Ga monomer on bare AlN(10-10) | r2SCAN+rVV10 (remark: this method missed its lab check on barriers) | adatom migration barrier for hopping in the most favourable direction 0.203 eV
a single Mn adatom on Cu(110) | r2SCAN+rVV10 (remark: this method missed its lab check on barriers) | adatom migration barrier for hopping in the most favourable direction 0.140 eV | hopping diffusion barrier E_hop along the next-easiest direction after the easiest 1.063 eV | exchange diffusion barrier with a surface atom 0.248 eV
lone Sn adatom on the H-terminated 4H-SiC(0001) surface, one H per top-layer Si | rev-vdW-DF2 (remark: the same calculation in r2SCAN+rVV10 missed its lab check on barriers) | adatom migration barrier for hopping in the most favourable direction 0.119 eV
a single O adatom on bare GaAs(110) | rev-vdW-DF2 (remark: the same calculation in r2SCAN+rVV10 missed its lab check on barriers; the saddle lies beneath the surface) | adatom migration barrier for hopping in the most favourable direction 1.664 eV | hopping diffusion barrier E_hop along the next-easiest direction after the easiest 1.835 eV
single Cu adatom on Mn-substituted Al(111) (Mn in 1/4 of the top layer) | r2SCAN+rVV10 (remark: not checked against measurements; the adatom is metastable, as it's lower once it enters or rearranges the surface; the adatom is partly embedded, or the surface buckles under it; the added element's arrangement is assumed) | adatom migration barrier for hopping in the most favourable direction 0.041 eV
isolated Zr adatom on Rh(111) | RPBE (remark: the same calculation in r2SCAN+rVV10 missed its lab check on barriers) | adatom migration barrier for hopping in the most favourable direction 0.273 eV
isolated Ti adatom on W(211) | r2SCAN+rVV10 (remark: this method missed its lab check on barriers; the program warned about an electronic state; the slab's magnetism may be an artefact) | adatom migration barrier for hopping in the most favourable direction 0.559 eV | hopping diffusion barrier E_hop along the next-easiest direction after the easiest 2.277 eV | exchange diffusion barrier with a surface atom 2.251 eV
isolated O adatom on Au(100) | DFT (PBEsol) (remark: the same calculation in r2SCAN+rVV10 missed its lab check on barriers) | adatom migration barrier for hopping in the most favourable direction 0.052 eV
a single Mg adatom on monolayer WSe2 | DFT (PBEsol) (remark: the same calculation in r2SCAN+rVV10 missed its lab check on barriers) | adatom migration barrier for hopping in the most favourable direction 0.065 eV
isolated C adatom on Ir(100) | r2SCAN+rVV10 (remark: this method missed its lab check on barriers) | adatom migration barrier for hopping in the most favourable direction 1.051 eV
isolated Ag atom on F–Si(111) with one F bonded to every outermost Si atom | rev-vdW-DF2 (remark: the same calculation in r2SCAN+rVV10 missed its lab check on barriers; an idealized termination) | adatom migration barrier for hopping in the most favourable direction 0.102 eV
a single Ag adatom on two layers of pseudomorphic Ag on Ru(0001) | r2SCAN+rVV10 (remark: not checked against measurements; the adatom is metastable, as it's lower once it enters or rearranges the surface; it may sink or react before it hops; the added element's arrangement is assumed) | adatom migration barrier for hopping in the most favourable direction 0.039 eV